Task: estimate the HSE03 result for CuAl4Si (R-3m) (remark: doubtful: the k-mesh, or the interpolation on it, may be too coarse).
Answer: density of states within about 0.2 eV of the Fermi level 0.289 states/eV per atom

Task: estimate the DFT-LDA result for orthorhombic nickel germanide (Pmmn, #59).
Answer: density of states within about 0.2 eV of the Fermi level 0.307 states/eV per atom and mean Fermi velocity 6.038 10⁵ m/s

Q: What does DFT-LDA give for tetragonal NiVBaP2 (I-4m2, #119)?
A: The density of states within about 0.2 eV of the Fermi level is 0.522 states/eV per atom, the spin polarisation near the Fermi level is 41.92 % and the largest spin moment on one atom is 0.857 μB.

Task: estimate the LAK result for FeCo4Pd (P3m1).
Answer: density of states within about 0.2 eV of the Fermi level 0.481 states/eV per atom, spin polarisation near the Fermi level -53.21 % and largest spin moment on one atom 2.971 μB

Task: estimate the DFT (PBEsol) result for orthorhombic ZrSi2CGe2 (Imm2, #44) (ε_biax = -1.5% in the (100) plane).
Answer: density of states within about 0.2 eV of the Fermi level 0.331 states/eV per atom and mean in-plane stress, positive in tension -3.412 GPa

Q: What does WC give for tetragonal AuRhMg4 (P4/mmm, #123)?
A: The density of states within about 0.2 eV of the Fermi level is 0.262 states/eV per atom.

Q: What does HSE12 give for tetragonal Al5Rh4Ru (P4/mmm, #123)?
A: The density of states within about 0.2 eV of the Fermi level is 0.133 states/eV per atom.

Q: What does vdW-DF give for hexagonal SnAuLa (P6_3mc, #186) (ε_biax = -1% in the (0001) plane) (remark: doubtful: the average over energy may be far from the value at the Fermi level itself, and can even change the other way)?
A: The density of states within about 0.2 eV of the Fermi level is 0.283 states/eV per atom.

Q: What does rVV10 give for Hf2TiS2Se4 (P-3m1)?
A: The density of states within about 0.2 eV of the Fermi level is 0.221 states/eV per atom, the shear modulus (Hill average) is 23.21 GPa, the Young's modulus (Hill average) is 57.67 GPa, the elastic constant C11 is 112.8 GPa, the elastic constant C12 is 25.20 GPa and the elastic constant C13 is 13.10 GPa.

Q: What does MS1 give for monoclinic Au5Ta (C2/m, #12) (pressure: 12 GPa)?
A: The density of states within about 0.2 eV of the Fermi level is 0.412 states/eV per atom.

Q: What does DFT-LDA give for cubic HgRu2V (Fm-3m, #225) (pressure: 10 GPa)?
A: The density of states within about 0.2 eV of the Fermi level is 1.051 states/eV per atom and the mean Fermi velocity is 2.749 10⁵ m/s.

Q: What does DFT-LDA give for tetragonal Pt6MoTi (P4/mmm, #123)?
A: The density of states within about 0.2 eV of the Fermi level is 1.275 states/eV per atom and the largest spin moment on one atom is 0.001 μB.

Q: What does DFT (PBEsol) give for hexagonal InCuY (P6_3/mmc, #194)?
A: The density of states within about 0.2 eV of the Fermi level is 0.631 states/eV per atom, the shear modulus (Hill average) is 43.35 GPa, the Young's modulus (Hill average) is 110.0 GPa, the elastic constant C11 is 158.3 GPa, the elastic constant C12 is 67.80 GPa and the elastic constant C13 is 51.46 GPa.

Q: What does HSE06 hybrid DFT give for tetragonal nickel monosilicide (P4/nmm, #129) (same cell size and shape as PdSi)?
A: The density of states within about 0.2 eV of the Fermi level is 0.257 states/eV per atom and the mean Fermi velocity is 7.376 10⁵ m/s.

Q: What does DFT-LDA give for tetragonal Ni4CuRh3 (P4/mmm, #123) (same cell size and shape as Rh3CuAl4)?
A: The density of states within about 0.2 eV of the Fermi level is 1.908 states/eV per atom and the largest spin moment on one atom is 0.000 μB.

Task: estimate the DFT-LDA result for MgLaCu2 (Fm-3m) (+2.4% biaxial strain in the (111) plane).
Answer: density of states within about 0.2 eV of the Fermi level 0.716 states/eV per atom, mean Fermi velocity 4.174 10⁵ m/s and mean in-plane stress, positive in tension 1.875 GPa